Calculated properties

1. quadruple perovskite TmCu3Mn4O12 [Im-3]: r2SCAN+U colour CIELAB (L*) 55, colour CIELAB (a*) 4, colour CIELAB (b*) -7, colour CIELAB (C*) 8
2. orthorhombic NiNdO3: r2SCAN+U colour CIELAB (L*) 46, colour CIELAB (a*) 10, colour CIELAB (b*) 7, colour CIELAB (C*) 12
3. Hg4SrBa [P6/mmm]: r2SCAN meta-GGA colour CIELAB (L*) 76, colour CIELAB (a*) 2, colour CIELAB (b*) 11, colour CIELAB (C*) 11
4. AlBaSi [Pnma]: r2SCAN meta-GGA colour CIELAB (L*) 68, colour CIELAB (a*) 1, colour CIELAB (b*) -3, colour CIELAB (C*) 4